Simulation summary

DFT-r2SCAN predicts that (111) cleavage through a layer of interstitial H in cubic germanium (Ge) (Fd-3m) (7.16 H atoms/nm² (1 per primitive in-plane cell), charge-neutral supercell, cleaved between atomic layers 2.46 Å apart) (remark: not checked against measurements; the guests' form in the crystal is probably only metastable) has an E_seg per H atom (bulk → relaxed cleavage surface, negative values weaken cohesion) of -1.97 eV, a relaxed (W_sep − W_sep,pure)/W_sep,pure of -92.9 % and an ideal work of separation to form two relaxed surfaces of 0.173 J/m². RPBE on rescaled r²SCAN geometries predicts that (100) cleavage through a layer of interstitial H in cubic molybdenum (Mo) (Im-3m) (10.07 H atoms/nm² (1 per primitive in-plane cell), charge-neutral supercell, cleaved between atomic layers 1.58 Å apart) (remark: may be of another magnetic state; may depend on the slab's thickness) has an E_seg per H atom (bulk → relaxed cleavage surface, negative values weaken cohesion) of -1.16 eV and a relaxed (W_sep − W_sep,pure)/W_sep,pure of -30.4 %. r²SCAN+rVV10 on r²SCAN geometries predicts that (111) cleavage through a layer of interstitial H in cubic aluminum (Al) (Fm-3m) (hydrogen sheet concentration 4.84/nm², equivalent to 1 in every 3 primitive planar cells, neutral supercell, split at an interlayer distance of 2.30 Å) has an E_seg per H atom (bulk → relaxed cleavage surface, negative values weaken cohesion) of -0.59 eV and a relaxed (W_sep − W_sep,pure)/W_sep,pure of -20.8 %. r²SCAN+rVV10 on r²SCAN geometries predicts that (110) cleavage through a layer of interstitial H in cubic gallium arsenide (GaAs) (F-43m) (hydrogen sheet of 8.8 atoms per nm², i.e. 2 per primitive 1×1 cell, uncharged cell, split between atomic planes separated by 2.00 Å, each half ending in gallium and arsenic) (remark: not checked against measurements; the guests' form in the crystal is probably only metastable) has an E_seg per H atom (bulk → relaxed cleavage surface, negative values weaken cohesion) of -0.65 eV, a relaxed (W_sep − W_sep,pure)/W_sep,pure of -53.6 % and an ideal work of separation to form two relaxed surfaces of 0.791 J/m². RPBE on rescaled r²SCAN geometries predicts that (111) cleavage through a layer of interstitial H in cubic copper (Cu) (Fm-3m) (18.09 H atoms/nm² (1 per primitive in-plane cell), charge-neutral supercell, cleaved between atomic layers 2.06 Å apart) has an E_seg per H atom (bulk → relaxed cleavage surface, negative values weaken cohesion) of -0.55 eV and a relaxed (W_sep − W_sep,pure)/W_sep,pure of -67.5 %. PBEsol on rescaled r²SCAN geometries predicts that (10-10) cleavage through a layer of interstitial H in hexagonal aluminum nitride (AlN) (P63mc) (wurtzite, 6.47 H atoms/nm² (1 per primitive surface cell), charge-neutral supercell, cleaved across an interlayer spacing of 1.79 Å, both faces terminated by Al and N) (remark: not checked against measurements; may depend on the slab's thickness) has an E_seg per H atom (bulk → relaxed cleavage surface, negative values weaken cohesion) of -2.85 eV, a relaxed (W_sep − W_sep,pure)/W_sep,pure of -62.8 % and an ideal work of separation to form two relaxed surfaces of 1.746 J/m². PBEsol on rescaled r²SCAN geometries gives (111) cleavage through a layer of interstitial H in cubic silicon (Si) (Fd-3m) (15.61 H atoms/nm² (2 per primitive in-plane cell), charge-neutral supercell, cleaved between atomic layers 2.36 Å apart) (remark: not checked against measurements; the guests by themselves already part the crystal) an E_seg per H atom (bulk → relaxed cleavage surface, negative values weaken cohesion) of -1.30 eV, a relaxed (W_sep − W_sep,pure)/W_sep,pure of -99.6 % and an ideal work of separation to form two relaxed surfaces of 0.013 J/m². DFT-r2SCAN gives (110) cleavage through a layer of interstitial H in cubic indium phosphide (InP) (F-43m) (hydrogen sheet of 4.05 atoms per nm², i.e. 1 per primitive 1×1 cell, uncharged cell, split between atomic planes separated by 2.09 Å, each half ending in indium and phosphorus) (remark: not checked against measurements) an E_seg per H atom (bulk → relaxed cleavage surface, negative values weaken cohesion) of -1.31 eV, a relaxed (W_sep − W_sep,pure)/W_sep,pure of -59.0 % and an ideal work of separation to form two relaxed surfaces of 0.589 J/m². RPBE on rescaled PBEsol geometries predicts that (0001) cleavage through a layer of interstitial H in hexagonal cobalt (Co) (P63/mmc) (38.25 H atoms/nm² (2 per primitive in-plane cell), charge-neutral supercell, cleaved between atomic layers 1.98 Å apart) has an E_seg per H atom (bulk → relaxed cleavage surface, negative values weaken cohesion) of -0.59 eV and a relaxed (W_sep − W_sep,pure)/W_sep,pure of -90.5 %. r²SCAN+rVV10 on r²SCAN geometries gives (10-10) cleavage through a layer of interstitial H in hexagonal silicon nitride (Si3N4) (P63/m) (β-Si3N4 structure, H areal density 4.53 nm⁻² (1 per primitive 2D cell), charge-neutral cell, cleaved at an interlayer spacing of 1.24 Å, both surfaces Si-terminated) (remark: not checked against measurements; may depend on the slab's thickness) an E_seg per H atom (bulk → relaxed cleavage surface, negative values weaken cohesion) of -4.50 eV, a relaxed (W_sep − W_sep,pure)/W_sep,pure of -61.9 % and an ideal work of separation to form two relaxed surfaces of 2.02 J/m².